DFT results

Within r²SCAN+U, YFeO₃ (yttrium orthoferrite) in No. 185 is found to have an electron density-of-states effective mass of 16 m0, an effective density of states in the conduction band at 300 K of 1.6e+21 cm^-3, a splitting between the lowest CB and the next like-spin CB of 0.00 eV, an effective mass (holes) of 4.2 m0, a hole density-of-states effective mass of 12 m0 and a NV (300 K) of 9.9e+20 cm^-3. Ca₂AuAl₃ in No. 194 was studied in r2SCAN meta-GGA, where its enthalpy of formation equals -0.55 eV per atom. Rb₂CrPu₃O₁₂ in No. 12 was studied in r²SCAN+U, where its Pu–O nearest-neighbor distance equals 1.89 Å, its Cr–O nearest-neighbor distance equals 1.93 Å and its Rb–O nearest-neighbor distance equals 3.22 Å. Within r2SCAN meta-GGA, Rb₂Pt(H₂O₂)(CN)₄ in No. 15 is found to have a Rb 4p orbital occupancy per atom of 6.0, an occupied Rb 4p band centre relative to the VBM of -10.06 eV, a Pt 5d orbital occupancy per atom of 8.5, an occupied Pt 5d band centre relative to the VBM of -3.53 eV, a C 2p orbital occupancy per atom of 2.5 and an occupied C 2p band centre relative to the VBM of -4.50 eV. Hg2SnF8 in C2/m was studied in r2SCAN meta-GGA, where its enthalpy of formation equals -2.11 eV per atom. Within r2SCAN meta-GGA, the 119Sn Mössbauer parameters of CaMg₂Sn₃ in No. 65 is found to have a ⟨δ⟩ relative to CaSnO₃ or SnO₂ of 2.35 mm/s. MoMnGaC in No. 187 was studied in r2SCAN meta-GGA, where its interband imaginary permittivity ε″ at 0.5 eV equals 54, its interband imaginary permittivity ε″ at 0.75 eV equals 42, its interband imaginary permittivity ε″ at 1 eV equals 45, its interband imaginary permittivity ε″ at 1.25 eV equals 34, its interband imaginary permittivity ε″ at 1.5 eV equals 26 and its interband imaginary permittivity ε″ at 2 eV equals 18. Within r2SCAN meta-GGA, Zr₄Ni₃As₈ in No. 115 is found to have a real part of the dielectric function at 633 nm of -3.5 and an absorptive part ε2 of the complex permittivity for 633 nm light of 22. Within r²SCAN+rVV10, NaLa₂USe₆ in No. 146 is found to have a magnetization M of 0.00 μB per atom. Within r²SCAN+U, Rb₂MnSbF₆ in No. 139 is found to have an enthalpy of formation of -2.60 eV per atom. HgSe (mercury selenide) in No. 136 was studied in r²SCAN+rVV10, where its real part of the dielectric function at 633 nm equals 9.3 and its absorptive part ε2 of the complex permittivity for 633 nm light equals 4.0. Co6InAs4 in P-6m2 was studied in r2SCAN meta-GGA, where its magnetization M equals 0.00 μB per atom. Ba4MgCd in P4/mmm was studied in r2SCAN meta-GGA, where its Ba–Cd nearest-neighbor distance equals 3.65 Å and its Ba–Mg nearest-neighbor distance equals 3.75 Å. Hf₂ON₂ in No. 12 was studied in r2SCAN meta-GGA, where its mean Hf Bader volume equals 10.7 Å³, its mean O Bader volume equals 15.5 Å³ and its mean N Bader volume equals 15.3 Å³. Within r2SCAN meta-GGA, ordered Ti₂In₀.₅Ga₂.₅ in No. 83 is found to have a Ti 3d orbital occupancy per atom of 3.0, an occupied Ti 3d band center relative to the Fermi level of -1.49 eV, an In 5s orbital occupancy per atom of 1.0, an occupied In 5s band center relative to the Fermi level of -6.55 eV, an In 5p orbital occupancy per atom of 2.3 and an occupied In 5p band center relative to the Fermi level of -3.41 eV. LaIn₃ in No. 139 was studied in r2SCAN meta-GGA, where its calculated E_gap equals 0.00 eV. When LaIn3 (AuCu3 type, Pm-3m) is measured, the band gap is 0 eV (a metal, no gap). SrPt₂GaSi in No. 129 was studied in r2SCAN meta-GGA, where its shear modulus μ equals 30.1 GPa, its Young's modulus equals 83.2 GPa, its Poisson ratio equals 0.38, its theoretical density equals 10.1 g/cc, its modulus of hydrostatic compression equals 118 GPa and its AU equals 1.4. Within r2SCAN meta-GGA, CaAg₂F₄ in No. 65 is found to have a conduction-band effective mass of 0.53 m0. CrPd₁₂Sn₃ in No. 123 was studied in r2SCAN meta-GGA, where its Sn 5p orbital occupancy per atom equals 2.4 and its occupied Sn 5p band center relative to the Fermi level equals -4.35 eV. ZrNb₅ in No. 65 was studied in r2SCAN meta-GGA, where its shear modulus μ equals 24.5 GPa, its Young's modulus equals 69.6 GPa, its Poisson ratio equals 0.42, its theoretical density equals 8.18 g/cc, its modulus of hydrostatic compression equals 151 GPa and its AU equals 2.5. Within r2SCAN meta-GGA, TbCo2Ge2 in I4/mmm is found to have a bare conduction-electron plasma energy Ep of 3.55 eV, a lowest plasmon frequency of 17.79 eV, an absorptance averaged over the solar spectrum in the opaque limit of 48 %, a daylight transmittance of a 10 nm film of 35 % and an absorptive part ε2 of the interband dielectric function averaged from 800 to 2500 nm of 24. Within r2SCAN meta-GGA, Sc₂CoIr in No. 123 is found to have a Sc 3d orbital occupancy per atom of 1.9, an occupied Sc 3d band center relative to the Fermi level of -2.21 eV, a Co 3d orbital occupancy per atom of 7.9, an occupied Co 3d band center relative to the Fermi level of -1.73 eV, an Ir 5d orbital occupancy per atom of 8.1 and an occupied Ir 5d band center relative to the Fermi level of -2.86 eV. BaAlSi in No. 194 was studied in r2SCAN meta-GGA, where its interband imaginary permittivity ε″ at 3 eV equals 13 and its interband imaginary permittivity ε″ at 5 eV equals 8.0. Co₂Fe₃Nb(PO₄)₆ in No. 146 was studied in r²SCAN+U shifted to the HSE06 gap, where its E_onset (direct absorption, α = 1/μm) equals 4.05 eV, its calculated absorption onset relative to the band gap equals 0.35 eV, its E_onset (direct absorption, α = 10/μm) equals 4.23 eV, its absorption coefficient at 589 nm from direct transitions equals 0.00 per μm and its ideal solar cell efficiency for a 0.5 μm thick absorber with direct absorption only equals 0.0 %.